Within r2SCAN meta-GGA, the (001) face of monoclinic TiGeO4 [P21/c] (4.9 Å thin film) is found to have a surface formation energy of 1.19 J/m^2. Within HSE12s, the (11-20) face of rhombohedral Sr2AgO2Br [R-3m] (6.0 Å thin film) is found to have a valence band maximum below the vacuum level of 4.86 eV. A phosphorus substitutional on sulfur (P_S) in rhombohedral Cd4HgSTe4 [R3m] (site fraction 1/4) was studied in HSE06 hybrid DFT, where its calculated largest eigenvalue gap in the neighborhood of the Fermi level equals 0.963 eV and its calculated ε(lowest unoccupied) − ε(highest occupied) equals 0.000 eV. Within MS1, the (010) face of orthorhombic rubidium palladium oxide (Rb2PdO2) [Cmc21] (22.3 Å thin film) is found to have a valence band maximum below the vacuum level of 1.67 eV. Within PET-MAD-S 1.6 (machine-learned potential), a neutral molybdenum-on-aluminum antisite defect (Mo_Al) in trigonal Ti3MoAl2 intermetallic [P-3m1] (relative to the pure elements, supercell of 54 atoms) is found to have a formation energy of 0.05 eV. monoclinic Zr2NiGeSi [C2/m] was studied in r2SCAN meta-GGA, where its compression modulus equals 157 GPa. trigonal TlSbTeO6 [P312] was studied in r2SCAN meta-GGA, where its enthalpy of formation equals -1.23 eV/atom. A gallium substitutional on boron (Ga_B) in cubic yttrium boride (YB6) [Pm-3m] (site fraction 1/24) was studied in r2SCAN meta-GGA, where its electronic density of states near the Fermi level (within about 0.4 eV) equals 0.123 states/eV per atom. Within vdW-DF-C09, the (10-10) face of hexagonal La3CoAl3Sn2 intermetallic [P-62m] (12.8 Å thin film) is found to have a work function of 2.82 eV. Within PBEsol+DMFT, the (001) surface of monoclinic wolframite-type CuWO4 [P2/c] (5.0 Å film) (remark: not the ground state) is found to have a long-time d-shell moment in the paramagnet (maximum over sites) of 0.894 μ_B and a max. d-shell μ_inst of 0.965 μ_B. monoclinic WMoSTe3 [P21/m] was studied in GLLB-SC (remark: doubtful), where its m_e* equals 0.65 m₀. The (100) surface of V5Cr4 [I4/mmm] (8.7 Å film) was studied in HSE06 hybrid DFT, where its work function equals 3.78 eV. The (100) surface of Ni5Al3 [Pbam] (7.4 Å film) was studied in DFT (PBEsol), where its work function equals 4.50 eV. Within r2SCAN meta-GGA, the (010) surface of AgMnO4 [P21/c] (8.3 Å film) is found to have an E_vac − E_CBM of 5.68 eV. monoclinic Cs8SeCl5Br2 [P2/m] (dopants on mutually distant sites) was studied in PET-OMat-S (machine-learned potential), where its E_int of the pair (< 0 for attraction) equals 0.536 eV. Within HISS, the (001) face of orthorhombic barium magnesium sulfide (BaMgS2) [Pnma] (6.9 Å thin film) is found to have a calculated band gap of 3.55 eV. A neutral cobalt-on-magnesium antisite defect (Co_Mg) in tetragonal MgTi2Ir2Co2Al [P-4m2] (relative to the pure elements, supercell of 32 atoms) was studied in r2SCAN meta-GGA, where its formation energy equals 0.75 eV. Within PET-MAD-S 1.6 (machine-learned potential), tetragonal Mg3Y2 intermetallic [P4/mmm] is found to have a VRH shear modulus G of 21.29 GPa, a polycrystalline Young's modulus (Hill) of 54.17 GPa, a c11 of 51.08 GPa, a c12 of 32.99 GPa, a c13 of 34.22 GPa and a c33 of 51.56 GPa. A neutral arsenic vacancy (V_As) (next to 4 In) in trigonal ordered In0.625Ga0.375As [P3m1] (relative to the pure elements, supercell of 32 atoms) was studied in vdW-DF2 (remark: doubtful: it includes the strain energy of another functional's geometry), where its formation energy equals 0.73 eV. Within HSEsol, a neutral aluminum vacancy (V_Al) (next to 10 Al and 2 Ti) in cubic TiAl7 intermetallic [Fm-3m] (32-site supercell) is found to have an electronic density of states near the Fermi level (within about 0.4 eV) of 0.485 states/eV per atom. The (0001) face of trigonal Rh2Al3 intermetallic [P-3m1] (10.2 Å thin film) was studied in HSE06 hybrid DFT, where its electronic density of states near the Fermi level (within about 0.2 eV) equals 0.427 states/eV per atom. orthorhombic cerium gallium oxide (CeGaO3) [Pnma] was studied in r2SCAN meta-GGA, where its enthalpy of formation equals -2.92 eV/atom. A zinc substitutional on indium (Zn_In) in trigonal Sc3PtAu2In3 intermetallic [P31m] (site fraction 1/9) was studied in MS-PBEl (remark: doubtful: it includes the strain energy of another functional's geometry), where its substitution energy E_sub equals 0.36 eV. The (100) surface of Ir3Pt [I4/mmm] (7.7 Å film) was studied in MS0 (remark: doubtful: it includes the strain energy of another functional's geometry), where its surface formation energy equals 3.09 J/m^2. The (010) surface of Sr2Ir2CuSi3 [Amm2] (10.5 Å film) was studied in DFT-LDA, where its electronic density of states near the Fermi level (within about 0.2 eV) equals 0.570 states/eV per atom. Within r2SCAN meta-GGA, the (100) face of tetragonal Ag2HgGeTe4 [I-42m] (6.3 Å thin film) is found to have an E_vac − E_CBM of 4.23 eV. Within MS0, Ni substituting for Ti (site 1 of 2) in BaTiO3 [C2221] (1 in 6) (remark: doubtful: it includes the strain energy of another functional's geometry) is found to have a substitution energy E_sub of 7.86 eV. The (001) face of tetragonal titanium indium carbide (Ti4In2C) [I41/amd] (12.7 Å thin film) was studied in DFT (PBEsol), where its work function equals 4.01 eV. Within HSE03, monoclinic La6As2P3S [C2/m] is found to have an electronic density of states near the Fermi level (within about 0.4 eV) of 0.193 states/eV per atom. As substituting for Se in BeCu2GeSe4 [I-42m] (1 in 16) was studied in r2SCAN meta-GGA, where its electronic density of states near the Fermi level (within about 0.4 eV) equals 0.231 states/eV per atom. Within HSE06 hybrid DFT, a neutral Si-on-Sn antisite (site 4 of 5) in Sn5Ge4Si [Cm] (30-atom cell, from the pure elements) (remark: doubtful: it includes the strain energy of another functional's geometry) is found to have a formation energy of 0.32 eV. Within BEEF-vdW, tetragonal Zr4NiCu intermetallic [P4/mcc] is found to have an electronic density of states near the Fermi level (within about 0.4 eV) of 1.203 states/eV per atom.